(0001)-oriented β-Si3N4 with 6.0 NH2 and 6.0 NH surface species per nm², band of the rock of CH3 bonded to Si (mixed with the antisymmetric Si-C stretch of CH3 bonded to Si; the 3rd highest in wavenumber of 3 such; one mode per cell) at the reacting site after the step N-H* + SiMe2(NMe2)2 → N-SiMe2(NMe2)* + HNMe2, slab model with a cell area of 1.5 nm²; r²SCAN+rVV10 (remark: such values missed their lab check in r2SCAN+rVV10; the product may have lower forms); harmonic frequency 676 cm^-1; harmonic frequency of the deuterated isotopologue (D replacing H) 543 cm^-1
H-terminated Si(001)-(2×1), band of the antisymmetric B-H stretch of BH2 bonded to Ge and Si (one mode per cell) at the reacting site after the step BH3(g) + H* → BH2* + H2(g) (at a surface Ge atom next to Si), slab model with a cell area of 2.4 nm²; r²SCAN+rVV10 (remark: the product may have lower forms); harmonic frequency 2661 cm^-1; ν_anh (Morse estimate) 2559 cm^-1; harmonic frequency of the deuterated isotopologue (D replacing H) 1989 cm^-1
(101)-oriented alpha-cristobalite SiO2 with 4.9 Q3 Si-OH surface sites per nm², band of the symmetric N-H stretch of NH2 bonded to Mo (one mode per cell) at the reacting site after the step O-MoCl4* + NH3 → O-MoCl3(NH2)* + HCl (earlier: MoCl5 binds at O-H and loses Cl as HCl), slab model with a cell area of 1.6 nm²; rev-vdW-DF2 (remark: such values missed their lab check in r2SCAN+rVV10; the product may have lower forms); harmonic frequency 3325 cm^-1
C (Fd-3m), Al on C's site next to interstitial H, charge 0, Cs symmetry, local vibrational mode: the 2nd highest of 2; r²SCAN; harmonic vibrational frequency 2206 cm^-1; wavenumber ν̃ in the harmonic approximation for ²H on the defect's H site 1653 cm^-1; harmonic vibrational frequency with carbon-13 substituted for carbon-12 at a neighbouring site 1.10 Å from the defect's hydrogen atom 2198 cm^-1
zinc-blende CdTe (F-43m), interstitial H, charge +1, C3v symmetry, local vibrational mode: the highest of 2, mainly a stretch of Te-H; PBEsol at r²SCAN's lattice; harmonic vibrational frequency (64-site supercell, single k-point) 1900 cm^-1
α-Al2O3(0001) (hydroxylated, bridging OH: 15.3 nm⁻²), band of the O-H stretch of OH bonded to two Al (the lower in wavenumber of 2 such; one mode per cell) at the reacting site before the step O-H* + O-HfCl3* → (O)2HfCl2* + HCl (earlier: HfCl4 binds at O-H and loses Cl as HCl), slab model with a cell area of 1.4 nm²; GGA-PBEsol (remark: such values missed their lab check in r2SCAN+rVV10); harmonic frequency 3660 cm^-1
wurtzite gallium(III) nitride (P63mc, No. 186), In_Ga–H_i center, charge -1, Cs symmetry, local vibrational mode: the highest of 3, mainly a stretch of In-H; PBEsol at r²SCAN's lattice; harmonic vibrational frequency (72-site supercell, single k-point) 1456 cm^-1
monoclinic HfO2 (P21/c), Zr on Hf's site next to interstitial N, charge +2, C1 symmetry, local vibrational mode: the highest of 2; HSE06 at r²SCAN's lattice (remark: its lab check passed, but had no case like this); harmonic vibrational frequency 1171 cm^-1
Ge(100)-(2×1) surface made up of H–Ge–Ge–OH dimers with all OH groups on one side of the row, band of the Hf-N stretch of N bonded to two C and Hf (mixed with the skeletal bend at CH2 bonded to C and N; the 3rd highest in wavenumber of 3 such; one mode per cell) at the reacting site after the step O-H* + Hf(NEtMe)4 → O-Hf(NEtMe)3* + HNEtMe, slab model with a cell area of 1.3 nm²; r²SCAN+rVV10 (remark: the product may have lower forms); harmonic frequency 406 cm^-1; harmonic frequency of the deuterated isotopologue (D replacing H) 359 cm^-1
OH-terminated wurtzite ZnO(0001) (5.6 bridging OH nm⁻²), band of the bend of OH bonded to Mo and Zn (the lower in wavenumber of 2 such; one mode per cell) at the reacting site after the step O-H* + MoO2Cl2 → O-MoO2Cl* + HCl, slab model with a cell area of 1.1 nm²; GGA-PBEsol (remark: such values missed their lab check in r2SCAN+rVV10; the slab has an unscreened polarization field; the product may have lower forms); harmonic frequency 508 cm^-1